Calculated properties

Task: estimate the DFT-PBEsol result for a neutral titanium-on-tungsten antisite in Ti₃WAl₂ (P4/mmm) (24-atom cell).
Answer: density of states within about 0.4 eV of the Fermi level 0.821 states/eV per atom

Q: What does DFT (r2SCAN) give for a zinc substitutional on iron (next to 4 B, 6 Co, 4 Fe and 1 Ni) in Fe₃Co₄NiB₄ (Amm2) (1 in 9)?
A: The density of states within about 0.4 eV of the Fermi level is 0.591 states/eV per atom, the spin polarisation near the Fermi level is -55.95 %, the net spin moment of the cell is 34.78 μB and the largest spin moment on one atom is 2.643 μB.